First-principles data

Task: estimate the PBEsol result for a (11$\bar{2}$0)-oriented surface of RhCo in P$\bar{6}$m2, no. 187 (6.5 Å thick film).
Answer: electronic density of states near the Fermi level (within about 0.2 eV) 1.470 states/eV per atom, spin polarization near the Fermi level -33.49 % and maximum atom-resolved spin moment 1.988 μ_B

Task: estimate the r²SCAN result for a (11$\bar{2}$0)-oriented surface of TiTaRu$_{4}$Al$_{2}$ in R$\bar{3}$m, no. 166 (10.7 Å thick film).
Answer: electronic density of states near the Fermi level (within about 0.2 eV) 0.352 states/eV per atom

Q: What does r²SCAN give for the (100) surface of Ag2CuSn in Pmn21 (9.2 Å film)?
A: The electronic density of states near the Fermi level (within about 0.2 eV) is 0.229 states/eV per atom.

Task: estimate the PBE result for the (001) surface of WMoSi4 in I41/amd (15.6 Å film).
Answer: electronic density of states near the Fermi level (within about 0.2 eV) 0.297 states/eV per atom

Task: estimate the PBE result for the (001) surface of NiCdSb4 in P21/c (9.9 Å film) (remark: doubtful).
Answer: electronic density of states near the Fermi level (within about 0.2 eV) 0.488 states/eV per atom

Task: estimate the PBEsol result for a (110)-oriented surface of ScTaGa$_{2}$As$_{2}$ in F222, no. 22 (4.4 Å thick film).
Answer: electronic density of states near the Fermi level (within about 0.2 eV) 0.451 states/eV per atom

Task: estimate the PBE result for a (010)-oriented surface of Sn$_{2}$Si$_{3}$CGe$_{4}$ in Imm2, no. 44 (4.0 Å thick film) (remark: doubtful).
Answer: electronic density of states near the Fermi level (within about 0.2 eV) 0.343 states/eV per atom

Q: What does r²SCAN give for a (010)-oriented surface of TiVSi$_{4}$ in Amm2, no. 38 (5.2 Å thick film)?
A: The electronic density of states near the Fermi level (within about 0.2 eV) is 0.644 states/eV per atom.

Task: estimate the PBEsol result for AuInTe$_{2}$ in P3m1, no. 156.
Answer: electronic density of states near the Fermi level (within about 0.2 eV) 0.242 states/eV per atom, average Fermi velocity 3.310 10⁵ m/s, Hill shear modulus 10.91 GPa, VRH Young's modulus 30.44 GPa, stiffness matrix element C11 70.95 GPa and stiffness matrix element C12 52.13 GPa

Q: What does PBE give for a (010)-oriented surface of HfTiN$_{2}$ in Pmmn, no. 59 (4.4 Å thick film)?
A: The electronic density of states near the Fermi level (within about 0.2 eV) is 0.458 states/eV per atom.

Task: estimate the PW91 result for a (001)-oriented surface of NiAl in P2$_{1}$3, no. 198 (11.6 Å thick film).
Answer: electronic density of states near the Fermi level (within about 0.2 eV) 0.340 states/eV per atom

Task: estimate the LDA (VWN) result for MgAg$_{2}$Cd in Fm$\bar{3}$m, no. 225.
Answer: electronic density of states near the Fermi level (within about 0.2 eV) 0.262 states/eV per atom and average Fermi velocity 13.77 10⁵ m/s

Task: estimate the PBE result for a (100)-oriented surface of MoGeSi in I4mm, no. 107 (11.5 Å thick film).
Answer: electronic density of states near the Fermi level (within about 0.2 eV) 0.602 states/eV per atom

Task: estimate the rev-vdW-DF2 result for a (010)-oriented surface of CoWP in Pnma, no. 62 (5.6 Å thick film).
Answer: electronic density of states near the Fermi level (within about 0.2 eV) 0.941 states/eV per atom

Q: What does LDA give for a (11$\bar{2}$0)-oriented surface of Hf$_{3}$ZrN$_{4}$ in R$\bar{3}$m, no. 166 (8.0 Å thick film)?
A: The electronic density of states near the Fermi level (within about 0.2 eV) is 0.515 states/eV per atom.

Task: estimate the optB86b-vdW result for a (0001)-oriented surface of LiHg$_{3}$ in P6$_{3}$/mmc, no. 194 (9.4 Å thick film).
Answer: electronic density of states near the Fermi level (within about 0.2 eV) 0.339 states/eV per atom